Calculated properties

La4Pd3Rh (P-1), P1 order with 50% unlike pairs / r2SCAN / crystal density: 8.075 g/cc / ⟨d_NN⟩: 2.968 Å / cell length a: 7.458 Å / lattice constant b: 7.473 Å / unit-cell edge length c: 7.954 Å
Hg5SnSTeSe4 (Cm) / PBEsol / crystal density: 9.322 g/cc / ⟨d_NN⟩: 2.763 Å / cell length a: 17.70 Å / lattice constant b: 4.052 Å / unit-cell edge length c: 8.142 Å / β (conventional cell): 103.1 deg
ordered La4ScSbSe0.5S1.5 (C2/m) / r2SCAN / crystal density: 5.604 g/cc / ⟨d_NN⟩: 3.028 Å / cell length a: 13.73 Å / lattice constant b: 8.456 Å / unit-cell edge length c: 9.278 Å / β (conventional cell): 117.0 deg
Cr4GdC4 (I4/m) / PBEsol / crystal density: 7.226 g/cc / ⟨d_NN⟩: 1.975 Å / cell length a: 7.735 Å / unit-cell edge length c: 3.175 Å / mean distance between the gadolinium site and the 8 closest atoms: 2.591 Å
Mg2CuInSe4 (P1), P1 order with 54% unlike pairs / r2SCAN / crystal density: 4.430 g/cc / ⟨d_NN⟩: 2.496 Å / cell length a: 7.971 Å / lattice constant b: 7.974 Å / unit-cell edge length c: 8.299 Å
Co4N (tetracobalt nitride) (Pm-3m), uniaxial strain ∥ [001]: -2% / PBEsol / crystal density: 8.479 g/cc / ⟨d_NN⟩: 1.972 Å / shortest N nearest-neighbour distance: 1.798 Å / maximum distance from N to its first-shell neighbors: 1.844 Å / avg. transverse strain ε_T: 0.509 %
Sb3Al5N7P (P3m1) / r2SCAN / crystal density: 4.643 g/cc / ⟨d_NN⟩: 1.981 Å / cell length a: 3.146 Å / unit-cell edge length c: 26.25 Å / average distance from the Sb site to its first coordination shell: 2.372 Å
Ga3ZnAu2 (Pn-3m) / r2SCAN / crystal density: 9.979 g/cc / ⟨d_NN⟩: 2.624 Å / cell length a: 6.059 Å / mean distance between the gallium site and the 4 closest atoms: 2.624 Å
FeTi5 (Cmmm) / r2SCAN / crystal density: 5.216 g/cc / ⟨d_NN⟩: 2.596 Å / cell length a: 4.490 Å / lattice constant b: 13.86 Å / unit-cell edge length c: 3.019 Å / mean distance between the titanium site and the 12 closest atoms: 2.855 Å
ordered Hg0.5Zn0.5Se (P-4m2), Pm ordered phase, 67% dissimilar pairs / HSE06 / crystal density: 6.725 g/cc / ⟨d_NN⟩: 2.531 Å
NbTiO4 (C2/m) / r2SCAN / crystal density: 4.434 g/cc / ⟨d_NN⟩: 1.902 Å / cell length a: 12.26 Å / lattice constant b: 3.888 Å / unit-cell edge length c: 6.710 Å / β (conventional cell): 106.5 deg
IrZrSi (P21/m) / r2SCAN / crystal density: 10.74 g/cc / ⟨d_NN⟩: 2.549 Å / cell length a: 6.567 Å / lattice constant b: 3.906 Å / unit-cell edge length c: 11.27 Å / β (conventional cell): 90.33 deg
Pt3RuY2Si4 (P-4m2) / r2SCAN / crystal density: 9.614 g/cc / ⟨d_NN⟩: 2.564 Å / cell length a: 4.121 Å / unit-cell edge length c: 9.930 Å / mean distance between the ruthenium site and the 4 closest atoms: 2.428 Å
SnGeO3 (P21/m) / HSE06+D3 / crystal density: 5.321 g/cc / ⟨d_NN⟩: 1.816 Å / cell length a: 6.744 Å / lattice constant b: 3.099 Å / unit-cell edge length c: 7.166 Å / β (conventional cell): 94.04 deg
ZnCaBaSe3 (P1), P1 ordered phase, 61% dissimilar pairs / r2SCAN / crystal density: 4.639 g/cc / ⟨d_NN⟩: 2.679 Å / cell length a: 7.333 Å / lattice constant b: 8.461 Å / unit-cell edge length c: 12.34 Å
C4H6O2Te2 (P-1) / HSE06+D3 / crystal density: 2.994 g/cc / ⟨d_NN⟩: 1.254 Å / cell length a: 6.037 Å / lattice constant b: 6.102 Å / unit-cell edge length c: 10.82 Å / average distance from the Te site to its first coordination shell: 2.166 Å
SbAs (antimony arsenide) (Pmma), Pmma ordered phase, 67% dissimilar pairs / r²SCAN+D3(BJ) / crystal density: 6.332 g/cc / ⟨d_NN⟩: 2.671 Å [experiment: SbAs (allemontite, R-3m): density = 6 g/cm³]
CuMnSi (Cm) / PBEsol (remark: doubtful) / crystal density: 7.105 g/cc / ⟨d_NN⟩: 2.383 Å / cell length a: 11.21 Å / lattice constant b: 3.547 Å / unit-cell edge length c: 7.908 Å / β (conventional cell): 119.4 deg
Pt2V (I41/amd) / PBEsol / crystal density: 17.23 g/cc / ⟨d_NN⟩: 2.664 Å / cell length a: 3.854 Å / unit-cell edge length c: 22.90 Å / mean distance between the vanadium site and the 12 closest atoms: 2.705 Å
ordered Cd0.875Hg0.125Se0.125Te0.875 (R3m) / r2SCAN / crystal density: 5.901 g/cc / ⟨d_NN⟩: 2.805 Å / cell length a: 4.604 Å / unit-cell edge length c: 90.11 Å / mean distance between the mercury site and the 4 closest atoms: 2.836 Å
ZnAg2GeSe3Te (Amm2) / r2SCAN / crystal density: 5.656 g/cc / ⟨d_NN⟩: 2.481 Å / cell length a: 8.002 Å / lattice constant b: 8.394 Å / unit-cell edge length c: 12.56 Å
Pd2CuSb (Immm) / r2SCAN / crystal density: 10.51 g/cc / ⟨d_NN⟩: 2.734 Å / cell length a: 4.490 Å / lattice constant b: 4.491 Å / unit-cell edge length c: 6.240 Å / mean distance between the antimony site and the 12 closest atoms: 2.872 Å
NiPd2 (I4/mmm), alternating spin-up and spin-down (101) planes / PBEsol / crystal density: 11.34 g/cc / ⟨d_NN⟩: 2.566 Å
cubic perovskite PZO / r2SCAN (remark: doubtful: two programs disagree under PBEsol) / crystal density: 7.982 g/cc [experiment: density = 7.9826 g/cm³ (cubic perovskite, 520 K, X-ray density from lattice constant)]
Pd2Ba (P6/mmm) / PBEsol / crystal density: 7.782 g/cc / ⟨d_NN⟩: 2.827 Å / cell length a: 4.423 Å / unit-cell edge length c: 4.411 Å / mean distance between the palladium site and the 3 closest atoms: 2.553 Å
MgHg2ZnO4 (Pmm2) / r²SCAN+D3(BJ) / crystal density: 8.882 g/cc / ⟨d_NN⟩: 2.065 Å / cell length a: 4.041 Å / lattice constant b: 4.588 Å / unit-cell edge length c: 5.596 Å / mean distance between the mercury site and the 5 closest atoms: 2.302 Å
CdSn2O3 (P21/m) / r²SCAN+rVV10 / crystal density: 6.399 g/cc / ⟨d_NN⟩: 2.124 Å / lattice constant b: 4.102 Å / unit-cell edge length c: 8.323 Å / mean distance between the cadmium site and the 4 closest atoms: 2.260 Å
Ta3TiC2Pb2 (P3m1) / r2SCAN / crystal density: 13.22 g/cc / ⟨d_NN⟩: 2.394 Å / cell length a: 3.285 Å / unit-cell edge length c: 13.84 Å / mean distance between the lead site and the 6 closest atoms: 3.042 Å
Ga2Ti (Cmmm) / PBEsol / crystal density: 6.792 g/cc / ⟨d_NN⟩: 2.652 Å / cell length a: 3.846 Å / lattice constant b: 12.10 Å / unit-cell edge length c: 3.936 Å / mean distance between the gallium site and the 12 closest atoms: 2.786 Å
Ga7Nb10 (P-31m) / r2SCAN / crystal density: 8.211 g/cc / ⟨d_NN⟩: 2.650 Å / cell length a: 7.822 Å / unit-cell edge length c: 5.409 Å / average distance from the Ga site to its first coordination shell: 2.868 Å
HfSeBr2 (R3m) / HSE06 / crystal density: 5.343 g/cc / ⟨d_NN⟩: 2.614 Å / cell length a: 4.791 Å / unit-cell edge length c: 19.57 Å / mean distance between the bromine site and the 6 closest atoms: 3.030 Å
Li8Si (I4/mmm) / r2SCAN / crystal density: 0.891 g/cc